Calculated properties

[TM] Ti₂VCN₂ in I4/mmm, #139: density of states N(E) averaged over approximately EF ± 0.2 eV = 0.404 states/eV per atom
[PET-OMat-S+D3(BJ) (machine-learned potential)] cubic barium disilicide, neutral Ag interstitial defect, in the barium-rich limit, using a cell of 48 atoms: formation energy = 2.0 eV
[OFR2] RhPt in P4/nmm, #129: density of states N(E) averaged over approximately EF ± 0.2 eV = 1.542 states/eV per atom, mean Fermi velocity ⟨vF⟩ = 3.566 10⁵ m/s
[DFT (LDA)] Co₃CuNi in Cm, #8: density of states N(E) averaged over approximately EF ± 0.4 eV = 1.098 states/eV per atom, spin polarization ratio near the Fermi energy = -70.58 %, maximum atom-resolved spin moment = 1.697 μB
[HISS] MgSc5Ir4 in P4/mmm, (110) surface, 8.9 Å film: density of states N(E) averaged over approximately EF ± 0.2 eV = 0.572 states/eV per atom
[DFT-HSE06] CaGe2O5 in P-1, Cr substituting for Ca, 1 in 4 (remark: doubtful: it includes the strain energy of another functional's geometry): ΔE_sub = 3.5 eV
[mBEEF] ZrAu3 in Pmmn, (100) surface, 4.8 Å film: work function Φ = 4.7 eV
[AM05] Nb₄AlSnC₂ in P6̄m2, #187, Ge replacing C, 1 of 8 replaced: density of states N(E) averaged over approximately EF ± 0.4 eV = 0.491 states/eV per atom
[DFT-PBEsol] Ca₃Pd₂Ga₃Ge in P31m, #157, neutral Ge-on-Ga antisite, 27-atom supercell: density of states N(E) averaged over approximately EF ± 0.4 eV = 0.393 states/eV per atom
[DFT-r2SCAN] Al₂C in P6₃/mmc, #194: lattice parameter along the a axis = 3.122 angstrom, c = 9.328 angstrom
[DFT-PBEsol] Mg₂YAg in Cmcm, #63, neutral O interstitial defect, 32-atom cell, chemical potentials of the pure elements: formation energy = -4.9 eV
[DFT-r2SCAN] Mg₄Pt₂PdAu in R3̄m, #166: density of states N(E) averaged over approximately EF ± 0.2 eV = 0.345 states/eV per atom